Relaxed structures from a DFT study of the gas-phase oxidative addition Ru(dmbd)(CO)2 + H2S → RuH(dmbd)(SH)(CO)2; dmbd: 2,3-dimethylbutadiene

They can include metastable forms and fragments. Learned potentials proposed many of the starting structures.

A free molecule (8 C, 12 H, 2 O, 1 Ru and 1 S atoms, singlet), relaxed in ωB97X-D3(BJ):
24
pbc="F F F"
Ru -0.134 -0.104 -1.074
C 1.108 1.495 -0.221
H 0.545 2.427 -0.302
H 2.159 1.575 -0.514
C 0.781 0.524 0.761
C 1.863 -0.254 1.469
H 2.788 -0.239 0.875
H 1.586 -1.301 1.644
H 2.082 0.215 2.443
C -0.64 0.301 1.026
C -1.564 1.033 0.259
H -1.387 2.075 -0.008
H -2.611 0.724 0.297
C -1.128 -0.748 1.993
H -2.071 -1.18 1.628
H -0.41 -1.563 2.14
H -1.322 -0.273 2.969
C 1.229 -0.993 -2.024
O 2.063 -1.555 -2.567
C -0.615 1.191 -2.524
O -0.929 1.868 -3.378
H -0.058 -1.511 -0.334
S -1.979 -1.318 -2.026
H -1.356 -2.391 -2.533

The reactants' complex (8 C, 12 H, 2 O, 1 Ru and 1 S atoms, singlet), relaxed in ωB97X-D3(BJ):
24
pbc="F F F"
Ru 0.488 -0.759 -0.666
C 1.837 0.572 0.283
H 2.383 0.085 1.098
H 2.475 1.226 -0.322
C 0.489 1.059 0.527
C 0.058 2.439 0.096
H -0.989 2.478 -0.232
H 0.69 2.795 -0.73
H 0.178 3.148 0.933
C -0.387 0.121 1.144
C 0.172 -1.178 1.444
H -0.547 -1.938 1.772
H 1.138 -1.248 1.952
C -1.848 0.413 1.384
H -1.971 0.928 2.351
H -2.29 1.051 0.605
H -2.425 -0.522 1.436
C 0.635 0.088 -2.357
O 0.722 0.622 -3.371
C 1.709 -2.178 -0.982
O 2.509 -2.991 -1.103
S -1.574 -1.875 -1.172
H -2.147 -1.321 -2.255
H -1.306 -3.014 -1.834

A free molecule (8 C, 12 H, 2 O, 1 Ru and 1 S atoms, singlet), relaxed in ωB97X-D3(BJ):
24
pbc="F F F"
Ru -0.458 -0.364 -0.902
C -0.95 1.585 0.023
H -1.916 1.394 0.493
H -0.899 2.5 -0.573
C 0.261 1.092 0.557
C 1.541 1.879 0.434
H 1.466 2.598 -0.394
H 2.418 1.244 0.262
H 1.704 2.452 1.362
C 0.225 -0.233 1.162
C -1.019 -0.903 1.159
H -1.97 -0.387 1.287
H -1.021 -1.953 1.465
C 1.466 -0.895 1.705
H 1.338 -1.987 1.717
H 2.366 -0.659 1.124
H 1.629 -0.565 2.745
C -0.377 -2.205 -1.41
O -0.351 -3.314 -1.667
C -0.344 0.4 -2.67
O -0.292 0.881 -3.698
H 1.121 -0.477 -1.136
S -2.865 -0.388 -1.42
H -3.072 -1.697 -1.625
